Crystal; Case; Theory; Remark; Result
monoclinic ZrO2; Ge_Zr defect, charge -1, spin 1/2, about C1 symmetry, nucleus: Zr with 7 O at 2.04 to 2.28 Å, 3.65 Å from the atom with the most spin; hybrid DFT (HSE06); "this charge is never the stable one; the isotropic part is numerically unsure by about 3 MHz; the isotropic part lacks core polarization"; "smallest-magnitude principal value of the ⁹¹Zr hyperfine tensor -5.25 MHz; zirconium-91 principal hyperfine coupling (intermediate in magnitude) -5.87 MHz; A(⁹¹Zr) principal value (largest in magnitude) -9.86 MHz"
Si; Si_i defect, charge +1, spin 1/2, about C3v symmetry, nucleus: Si with 4 Si at 2.35 to 2.39 Å, 5.19 Å from the atom with the most spin; PBEsol on HSE06 geometries; this charge is never the stable one; integrated spin magnetization in the atom's Voronoi volume 0.013 electrons
hydrogenated amorphous silicon carbonitride (SiCN:H) with 39% H (modelled as Si36N22C28H54); reaction Si-C + HBr → Si-Br + H-C of one molecule with one Si-C bond, at one 1.87 Å bond picked for a low product, with the attacked Si bonded to 1 H, 1 N and 2 C, and the leaving C to 4 Si at angles of 104°, 108° and 129° to the bond; r2SCAN on r2SCAN+rVV10 geometries; "the same calculation in r2SCAN+rVV10 missed its lab check on reaction energies; the glass is a bond-switching model"; reaction energy relative to the gas-phase molecule and the pristine glass (negative = exothermic) -1.29 eV
a-Al2O3 (7.2 OH/nm²); "surface O atom (bonded to H and Al, and to Si of the adsorbate; 0.1 Å below the adsorbate-free surface's top heavy atom) beside intact adsorbed SiCl4, at a coverage of 0.90/nm²"; r2SCAN+rVV10; "one small patch, and a learned potential made the glass; the surface is metastable, as it has a lower form; a bond of the surface opens"; "d(O–H) 0.98 Å; d(O–Al) 1.89 Å; distance from surface O to the bonded Si atom of the adsorbate 1.73 Å"
Ru (0001), bare; "reaction toluidine → C7H8N* + H* (by N-H scission; toluidine = p-toluidine), A = 1.01 nm², P = 10 Pa"; transition-state theory on optB88-vdW//r2SCAN+rVV10; "r2SCAN+rVV10 missed its lab check on sticking probabilities; with estimated vibrations"; log10 of the rate constant from the adsorbed state in s⁻¹ at 250 °C 5.9
gas-phase reaction ZnMeCl → ZnMe + Cl; -; a collision-limit estimate on CCSD(T)//PBE0-D3(BJ); not checked against measurements; "maximum possible log10 k∞ at 200 °C, k∞ in s⁻¹ -34.1; maximum possible log10 k∞ at 300 °C, k∞ in s⁻¹ -25.2; maximum possible log10 k∞ at 400 °C, k∞ in s⁻¹ -19.0"
the aqueous cleavage of the Si-O bond of Si(OH)3-OGa(OH)2(H2O) (a cluster model of a silicate of Ga) by acid hydrolysis with H3O⁺; 3 further explicit waters, etchant at 1 mol/L, associative path; ωB97M-V/SMD//B3LYP-D4; "this method missed its lab check; includes the metal's uptake of water; the metal may hold too few waters; forms with a further bridge, which can be much lower, were left out"; "Gibbs energy change ΔG for forming the prereaction complex from the separated reactants at 25 °C -13.4 kJ mol⁻¹; Gibbs free energy of the first intermediate (adduct) relative to the separated reactants at 25 °C 48.5 kJ mol⁻¹; Gibbs free energy change from the isolated reactants to the second transition state (hydrogen transfer) at 25 °C 48.6 kJ mol⁻¹; ΔG(separated reactants → adduct Int2) at 25 °C 36.5 kJ mol⁻¹; ΔG(TS3, Si–O cleavage) vs. separated reactants at 25 °C 40.2 kJ mol⁻¹; free energy of the product complex with respect to the isolated reactants at 25 °C 10.7 kJ mol⁻¹"
amorphous Si3N4 with 4.3 NH2 and 4.3 NH per 100 Å² of surface; "MoO2Cl2 adsorbed on a full inhibitor layer of pinacolborane (bound by HBpin + H* → BC6H12O2* + H2; 1.7 per nm²), less one molecule per cell,, cell footprint 1.16 nm²"; transition-state theory on optB88-vdW//r2SCAN+rVV10; "not checked against measurements; one patch of a glass that a learned potential made; the slab has a lower form; with estimated vibrations"; "E_a(molecular desorption, 400 °C) in the Arrhenius rate law 1.54 eV; decadic logarithm of the molecular desorption rate constant in s⁻¹ at 250 °C 2.7; decadic logarithm of the molecular desorption rate constant in s⁻¹ at 400 °C 6.0; decadic logarithm of the molecular desorption rate constant in s⁻¹ at 550 °C 8.1"